Simulation summary

crystal, symmetry, theory, remark, computed band gap [eV]
Ga2TeS, P-3m1, PBEsol+D3(BJ), doubtful: the gap is so narrow that the bands may be crossed or inverted, 0.04